Calculated properties

With DFT-PBEsol, we obtain for Ta$_3$VO$_{10}$ (Pm) (biaxially strained by +3% in the (001) plane) an orientationally averaged effective hole mass (harmonic average) of 2.898 m_0, a strain energy E$_s$ of 18.18 meV/atom and a direction-averaged in-plane stress σ$_{ip}$ (positive for tension) of 7.097 GPa.
With PW91, we obtain for alpha-MgH2 (P42/mnm) an orientationally averaged effective hole mass (harmonic average) of 1.001 m_0.
Calculations on GaAlN$_2$ (P3m1) (biaxially strained by +1.6% in the (0001) plane) with DFT (LDA) yield an orientationally averaged effective hole mass (harmonic average) of 0.575 m_0, a strain energy E$_s$ of 7.544 meV/atom and a direction-averaged in-plane stress σ$_{ip}$ (positive for tension) of 6.869 GPa.
With PBE+D3(BJ), we obtain for HfSn$_3$S$_8$ (C2/m) an orientationally averaged effective hole mass (harmonic average) of 0.547 m_0.
With PBE+D3(BJ), we obtain for W$_3$MoS$_8$ (Imm2) (biaxially strained by +1.6% in the (010) plane) an orientationally averaged effective hole mass (harmonic average) of 0.606 m_0, a strain energy E$_s$ of 7.713 meV/atom and a direction-averaged in-plane stress σ$_{ip}$ (positive for tension) of 4.492 GPa.
With r2SCAN+rVV10, we obtain for LiYPCl (R3m) (+1.5% biaxial strain in the (0001) plane) (remark: doubtful) an orientationally averaged effective hole mass (harmonic average) of 1.964 m_0.
Calculations on WMoS$_4$ (C2/m) (external pressure of 3 GPa) with GFN1-xTB (tight binding) yield an orientationally averaged effective hole mass (harmonic average) of 0.723 m_0.
With DFT-r2SCAN, we obtain for BaPbZr$_2$O$_6$ (Pmm2) (+1.5% [001] uniaxial strain) (remark: doubtful) an orientationally averaged effective hole mass (harmonic average) of 1.832 m_0.